Computed values

HSE gives GeO2 (space group Cmcm) a net spin moment of 0.00 μB per atom.
r2SCANh predicts that Ra2TeF2 (space group P4/mmm) has a formation energy from the elements of -3.26 eV per atom.